{"formula": "SrAlGe", "sg": "P-6m2, no. 187", "xc": "r2SCAN", "unscreened plasma energy of free electrons [eV]": 4.05, "least unscreened plasma energy over polarisations [eV]": 3.39, "lowest plasmon [eV]": 12.57, "interband onset [eV]": 0.80, "sunlight absorbed by an opaque piece [%]": 57, "daylight through a 10 nm film [%]": 36}
{"formula": "Mg3Bi", "sg": "I4/mmm, no. 139", "xc": "r2SCAN", "unscreened plasma energy of free electrons [eV]": 7.08, "least unscreened plasma energy over polarisations [eV]": 6.57, "lowest plasmon [eV]": 12.21, "plasmonic quality −ε1/ε2 at 633 nm": 0.52, "sunlight absorbed by an opaque piece [%]": 27, "daylight through a 10 nm film [%]": 18}
{"formula": "Pd9Au2Sb", "sg": "P4/mmm, no. 123", "xc": "r2SCAN", "unscreened plasma energy of free electrons [eV]": 3.31, "lowest plasmon [eV]": 21.37, "plasmonic quality −ε1/ε2 at 633 nm": 0.54, "sunlight absorbed by an opaque piece [%]": 32, "daylight through a 10 nm film [%]": 25, "width of hyperbolic range [eV]": 0.00}
{"formula": "NbNiGa", "sg": "P6_3/mmc, no. 194", "xc": "r2SCAN", "unscreened plasma energy of free electrons [eV]": 4.75, "least unscreened plasma energy over polarisations [eV]": 2.96, "lowest plasmon [eV]": 19.04, "sunlight absorbed by an opaque piece [%]": 42, "daylight through a 10 nm film [%]": 22, "width of hyperbolic range [eV]": 0.00}